Computed values

r2SCAN-D4//ωB97X-D3(BJ) gives the process MoBr(CO)2(g) + e⁻ → Mo(CO)2(g) + Br⁺(g) + 2e⁻ (remark: not checked against measurements; a ground state's spin is unsure) a thermochemical threshold energy at 0 K of 15.56 eV.

HSE06 + transition-state theory with a kT/h prefactor predicts that an O vacancy near the interface of amorphous HfO2 on amorphous In3GaZn2O8 (1.2 Å into the amorphous In3GaZn2O8 from interface 1, total charge 0, reaction: the O vacancy + H2 → 2 H on its cations) (remark: one path at one site in one model; not checked against measurements) has a log10 of the zero-point-corrected forward rate per second (at 125 °C) of -0.2, a log10 of the zero-point-corrected forward rate per second (at 400 °C) of 5.4, a log10 of the zero-point-corrected reverse rate per second (at 125 °C) of -6.5 and a log10 of the zero-point-corrected reverse rate per second (at 400 °C) of 1.7.

rev-vdW-DF2 gives gaseous Ti(C5Me5)(C5H12NO)(Me)2 (C5H12NO has SMILES CN([O-])C(C)(C)C) (from the crystal with space group P21/c, 4 formula units per primitive cell) a dipole moment of 1.79 D, a mean Ti-O bond length of 1.908 Å, a mean Ti-C bond length of 2.330 Å and a mean Ti-N bond length of 2.230 Å.

RPBE-D3//r2SCAN+rVV10 predicts that BuPO3H2 adsorbed on amorphous SiO2 with 4.1 F per nm² (coverage 0.69 per nm², intact) (remark: not checked against measurements; one small patch, and a learned potential made the glass; the surface is metastable, as it has a lower form) has an adsorption energy (negative if bound) of -0.89 eV.

DD-r2SCAN gives Tc on Ga's site in β-Ga2O3 in C2/m (on the Ga site with 4 O neighbours at a mean 1.84 Å, net spin 1 μB at charge +3 and 2 μB at charge +2, in a metastable form at charge +2) (remark: such values missed their lab check) a relaxation energy (charge +3, from the geometry of charge +2) of 1.13 eV, a Huang Rhys factor (charge +3, from the geometry of charge +2) of 25, an effective phonon energy (charge +3, along the +3/+2 configuration coordinate) of 40 meV, a relaxation energy (charge +2, from the geometry of charge +3) of 1.20 eV, a Huang Rhys factor (charge +2, from the geometry of charge +3) of 26 and an effective phonon energy (charge +2, along the +3/+2 configuration coordinate) of 41 meV.

r2SCAN-D4//ωB97X-D3(BJ) gives gaseous Zn(OMe) (name: methoxozinc) (remark: not checked against measurements) a vertical ionization energy of 8.55 eV, a vertical electron affinity of 1.42 eV, an adiabatic electron affinity of 1.59 eV and an anion vertical detachment energy of 1.77 eV.

HISS gives a substitutional Sb impurity adjacent to the vacancy in silicon (M_tot = 1 μ_B at q = 0, M_tot = 0 μ_B at q = -1, metastable state at q = 0) (remark: the spin is unsure; may be a broken-symmetry spin state; it has rearranged away from the named sites; a lower electronic state was found; one vibration describes it poorly; such values missed their lab check) a Huang Rhys factor (charge 0, from the geometry of charge -1) of 45, an effective phonon energy (charge 0, along the 0/-1 configuration coordinate) of 11 meV, a Huang Rhys factor (charge -1, from the geometry of charge 0) of 35, an effective phonon energy (charge -1, along the 0/-1 configuration coordinate) of 16 meV and an emission width at 0 K (hole capture at charge -1) of 0.05 eV.

r2SCAN with HSE06 band edges gives C replacing O in hafnon (hafnium silicate) a zero phonon line (electron capture at charge 0) of 3.67 eV, a relaxation energy (electron capture at charge 0) of 1.09 eV, a mean phonon energy (electron capture at charge 0) of 71 meV, a lower bound on the Huang Rhys factor (electron capture at charge 0) of 15.4, a classical barrier to nonradiative capture (electron capture at charge 0) of 1.53 eV and an emission width at 300 K (electron capture at charge 0) of 0.70 eV.

LAK + Boltzmann transport with a constant mean free path predicts that tetragonal LuNi4As2 in P42/mnm (DFT-r2SCAN optimised crystal structure) (remark: the same calculation in r2SCAN missed its lab check; the mean Hall coefficient's sign depends on the scattering that is assumed; so anisotropic that a polycrystal's value can lie far from the mean) has an ordinary weak-field Hall coefficient at 295 K (negative if electron-like) (field along a) of -2.45 ×10⁻¹⁰ m³/C, an ordinary weak-field Hall coefficient at 295 K (negative if electron-like) (field along c) of 0.765 ×10⁻¹⁰ m³/C and an ordinary weak-field Hall coefficient at 295 K (negative if electron-like) (averaged over directions) of -1.38 ×10⁻¹⁰ m³/C.

LDA gives the anatase polymorph of TiO2 with 4 In and 4 Ta incorporated substitutionally at Ti sites for every 8 formula units (lowest in energy of the arrangements tried, relaxed to σij = 0, P2/c space group, ideal anatase frame with a ≤ b, one domain, fixed-strain response at 0 K) (remark: the same calculation in r2SCAN+rVV10 missed its lab check) a lowest principal static permittivity of 10.3, a middle principal static permittivity of 11.8 and a highest principal static permittivity of 13.0.

optB88-vdW//rev-vdW-DF2 gives star-C4 adsorbed on Ir(211) (star-C4: three bare carbon atoms around a fourth) (remark: the same calculation in rev-vdW-DF2 missed its lab check; the surface itself rearranges) a formation energy (against CH4(g) and H2(g)) of 6.70 eV.

HSE06 on r2SCAN geometries predicts that an O atom (neighbours Ga at 1.82 Å (which has 4 O), Zn at 1.94 Å (3 O), Zn at 1.95 Å (5 O); 2.73 Å from the defect) at interstitial H (charge -1; as H on metal; nearest metals Zn at 1.6 Å, Ga at 1.8 Å, In at 3.0 Å, In at 3.2 Å and Zn at 3.3 Å) in amorphous multicomponent oxide with In, Ga and Zn cations in a mole ratio of 2:1:1 (remark: such values missed their lab check; a learned potential made the glass; usually not the lowest form at this charge) has a quadrupole coupling C_Q of ¹⁷O of 5.65 MHz and a field-gradient asymmetry η of 0.15.

r2SCAN+rVV10 gives Lu-doped monoclinic ZrO2 (P21/c) with Lu on 6.25% of cation sites and charge-compensating vacancies on 1.56% of O sites (film constrained in plane to the (001) net of the polar phase, biaxially strained by 0%, own lowest-energy orientation, alloy modeled by one Zr30Lu2O63 SQS) (remark: not checked against measurements) a mean static permittivity (at fixed strain) of 19.3, a static permittivity normal to the film (at fixed strain, with its long axis along the film's normal and its twofold axis in the film's plane) of 16.3, a mean optical permittivity of 4.84, a lowest principal static permittivity (at fixed strain) of 16.0, a middle principal static permittivity (at fixed strain) of 20.6 and a highest principal static permittivity (at fixed strain) of 21.4.

CCSD(T)//ωB97X-D3(BJ) gives the process AsO2H(g) + e⁻ → AsO2(g) + H⁺(g) + 2e⁻ (remark: not checked against measurements) a thermochemical threshold energy at 0 K of 16.14 eV.

HSE06 on r2SCAN+rVV10 geometries predicts that the 180° domain wall on (11-20) in wurtzite MgSe (the armchair inversion boundary) (remark: not checked against measurements; small changes of the gap are unreliable) has a calculated band gap (of a single domain, on the supercell's k-mesh) of 3.62 eV, a calculated band gap (with the walls, on the supercell's k-mesh) of 3.56 eV, a valence band edge relative to a single domain's of 0.08 eV and a conduction band edge relative to a single domain's of 0.02 eV.

scalar-relativistic MP2 predicts that an isolated S⁰–Tc⁰ atom pair (lowest-energy state found, with respect to the isolated atoms) (remark: not checked against measurements) has an interaction energy (0.7 Å apart) of 446.0 eV, an interaction energy (0.8 Å apart) of 278.9 eV, an interaction energy (0.9 Å apart) of 172.5 eV, an interaction energy (1 Å apart) of 104.9 eV, an interaction energy (1.1 Å apart) of 64.13 eV and an interaction energy (1.2 Å apart) of 39.04 eV.